Computed values

When the etch step (*Si)SiF3 + HF(g) + H2O(g) → *SiH + H2O(g) + SiF4(g) (HF breaking the last Si-Si back bond, with H2O as the proton's relay; once the site has reacted with 2 HF) on Si(111) with every top Si atom bearing a single H (1.15 nm² cell) is calculated with transition-state theory on HSE06-D3(BJ)//r²SCAN+rVV10 with a ωB97M-V cluster correction (remark: r2SCAN+rVV10 missed its lab check on barriers; a lower path may exist), the log10 of the rate constant (s⁻¹) from the adsorbed state at 25 °C is -7.3, the log10 of the rate constant (s⁻¹) from the adsorbed state at 250 °C is 1.2 and the log10 of the rate constant (s⁻¹) from the adsorbed state at 600 °C is 5.6.